First-principles data

PBEsol ΔSCF on r2SCAN+rVV10 geometries gives a surface Co atom (bonded to 9 Co, and to I and Hf of the adsorbate; level with the adsorbate-free surface's top heavy atom; one of 2 alike) beside intact adsorbed HfI4 on bare Co(0001) (coverage 1.19 per nm²) (remark: its lab check passed, but had no case like this; its calibration, in a metal, may not carry over; about the mean of a spin-split line) a core-level Co 2p3/2 binding energy (from the Fermi level, calibrated to one measured line) of 778.19 eV.